Simulation summary

[isotropic Eliashberg theory in r2SCAN] Sc₅Si₆ (Cmmm, orthorhombic): superconducting transition temperature from isotropic Eliashberg theory = 0.0 K